First-principles data

Task: estimate the hybrid DFT (HSE06) result for Ca3Fe2O5Br2 (space group I4/mmm).
Answer: net magnetic moment μ 0.83 μ_B/atom

Q: What does DFT (r2SCAN) give for IrPt2AgO6 (space group #146)?
A: The calculated density is 11.10 g cm⁻³, the average nearest-neighbor distance ⟨d_NN⟩ is 2.036 angstrom, the cell parameter a is 5.369 angstrom, the c-axis lattice parameter is 14.14 angstrom and the avg. 1NN shell distance (Pt site) is 2.053 angstrom.